Task: estimate the PBEsol result for C substituting for N in Ba3NBi (Pm-3m) (14.3% C).
Answer: net spin moment of the cell 1.006 μB

Q: What does PBE give for the V_Al^{0} defect (site 1 of 6) in Al6 N5 P1 (Cm, #8) (36-atom supercell)?
A: The net spin moment of the cell is 0.999 μB and the largest spin moment on one atom is 0.396 μB.

Q: What does PBE give for the Al_Zr defect in Ba2 O6 Pb1 Zr1 (P4/mmm, #123) (site fraction 1/4)?
A: The net spin moment of the cell is 1 μB and the largest spin moment on one atom is 0.112 μB.

Q: What does PBEsol give for the Al_Ti defect in Mo1 Na2 O6 Ti1 (R3, #146) (site fraction 1/4) (remark: doubtful)?
A: The net spin moment of the cell is 0.333 μB and the largest spin moment on one atom is 0.028 μB.

Q: What does PBE give for the Bi_S defect (next to 3 Ti) in S4 Sn1 Ti1 (P-3m1, #164) ((0001)-oriented, in-plane biaxial strain of -1.2%, 1 of 16 sites doped) (remark: doubtful)?
A: The net spin moment of the cell is 0.001 μB and the largest spin moment on one atom is 0.000 μB.

Q: What does LDA give for the N_O defect (site 2 of 3) in thortveitite-type indium germanate (14.3% N doping)?
A: The net spin moment of the cell is 1 μB and the largest spin moment on one atom is 0.541 μB.

Task: estimate the r2SCAN result for the N_O defect (next to 1 Zr) in PZT 50/50 (Pb2ZrTiO6) (I4mm, #107) (site fraction 1/18).
Answer: net spin moment of the cell 1.001 μB and largest spin moment on one atom 0.577 μB

Q: What does PBE give for the C_N defect (next to 3 Al and 1 Ga) in Al2 Ga1 In1 N4 (Pm, #6) (6.25% C doping)?
A: The net spin moment of the cell is 1 μB and the largest spin moment on one atom is 0.330 μB.

Q: What does PBE+D3(BJ) give for the V_Mg^{0} defect in dolomite (CaMgC2O6) (40-atom supercell)?
A: The net spin moment of the cell is 2 μB and the largest spin moment on one atom is 0.159 μB.

Q: What does PBE give for the N_O defect in double perovskite Ba2ZnMoO6 (site fraction 1/24) (remark: doubtful)?
A: The net spin moment of the cell is 1 μB.

Q: What does PBEsol give for the Fe_Ni defect in fcc nickel (site fraction 1/27) (remark: doubtful)?
A: The net spin moment of the cell is 19.2 μB.

Q: What does r²SCAN+rVV10 give for the Sn_Bi defect in Bi1 Li6 Sb1 (R-3m, #166) (in-plane biaxial strain of -0.5%, (0001) orientation (pseudocubic {111}), 1-in-4 substitution) (remark: doubtful)?
A: The net spin moment of the cell is 0.300 μB and the largest spin moment on one atom is 0.075 μB.

Task: estimate the PBE result for Te substituting for As in Al2SbAs (P-4m2) (1 in 8) (remark: doubtful).
Answer: net spin moment of the cell 0.411 μB and largest spin moment on one atom 0.006 μB

Task: estimate the PBEsol result for the V_B^{0} defect in B6 Ni20 Sn3 (Fm-3m, #225) (29-atom supercell) (remark: doubtful).
Answer: net spin moment of the cell 0.002 μB and largest spin moment on one atom 0.000 μB

Task: estimate the PBE result for the Co_Pt defect in half-Heusler TiPtGe (F-43m, #216) (site fraction 1/8) (remark: doubtful).
Answer: net spin moment of the cell 0.384 μB and largest spin moment on one atom 0.046 μB

Task: estimate the PBEsol result for the P_Se defect (site 3 of 3) in S1 Se1 Zn2 (P3m1, #156) (16.7% P doping) (remark: doubtful).
Answer: net spin moment of the cell 0.120 μB and largest spin moment on one atom 0.021 μB